DFT results

According to r²SCAN+rVV10, TlPb2BiTe4 (C2/m) has a lowest optic-mode frequency ω_opt,min of 35 1/cm and a highest Γ-point phonon frequency including LO–TO splitting of 121 1/cm.
At the r²SCAN+rVV10 level, NaNbO3 (R3m) shows a lowest optic-mode frequency ω_opt,min of 92 1/cm, a highest Γ-point phonon frequency including LO–TO splitting of 891 1/cm and a Na Einstein frequency (other atoms held fixed) of 134 1/cm.